Calculated properties

compound & space group & system & functional & remark & result \\
\hline
PtY$_3$ & Pnma & (001)-oriented surface, film thickness 6.4 Å & r²SCAN & - & theoretical E$_{gap}$ 0.00 eV \\
AlIrFeNb & F$\bar{4}$3m & (110)-oriented surface, film thickness 8.6 Å & HISS & doubtful: it includes the strain energy of another functional's geometry & γ$_{surf}$ 1.53 J m-2 \\
Cs2NiPdC4N4Br2 & I4/mmm & - & PBEsol & - & harmonic mean of the directional hole effective masses 0.860 mₑ; VRH shear modulus G 12.75 GPa; polycrystalline Young's modulus (Hill) 34.22 GPa; stiffness matrix element C11 104.6 GPa; stiffness matrix element C12 81.67 GPa; stiffness matrix element C13 6.83 GPa \\
Sn5TeSe5 & P-1 & As substituting for Se (site 1 of 3), 1 in 15 & r²SCAN & doubtful: the cells may differ in a second way, such as a distortion that only some of them made, so their differences needn't come from the stated change & density of electronic states g(E) within roughly 0.4 eV on either side of the Fermi level 0.297 states/eV per atom \\
CrMoW & P4/nmm & (100)-oriented surface, film thickness 9.1 Å & r²SCAN & - & density of electronic states g(E) within roughly 0.2 eV on either side of the Fermi level 0.832 states/eV per atom \\
MgNaRbO$_2$ & C2/c & (001)-oriented surface, film thickness 6.9 Å & PBEsol & - & ionization energy 3.65 eV \\
ordered Mg$_{0.5}$Zn$_{0.5}$Al$_2$O$_4$ & R3m & neutral Al vacancy (4-fold site), relative to the pure elements, supercell of 56 atoms & r²SCAN & - & formation enthalpy 10.61 eV \\
ordered Si$_{0.75}$Ge$_{0.25}$ & Fmm2 & - & PBE0 & - & theoretical E$_{gap}$ 1.39 eV \\
Pb$_2$CN$_2$BrCl & Cm & - & HSE06 & - & ΔH$_f$ -0.45 eV atom⁻¹ \\
Sn$_2$Ta & I4/mcm & neutral Ta vacancy, 24-atom host supercell, Sn-rich regime & r²SCAN & - & formation enthalpy 1.43 eV \\
L12 Rh$_3$Ti & - & (111)-oriented surface, film thickness 13.2 Å & HSEsol & doubtful: it includes the strain energy of another functional's geometry & γ$_{surf}$ 2.56 J m-2 \\
YAu2 & I4/mmm & (001) surface, 8.9 Å film & HSE06 & - & density of electronic states g(E) within roughly 0.2 eV on either side of the Fermi level 0.686 states/eV per atom \\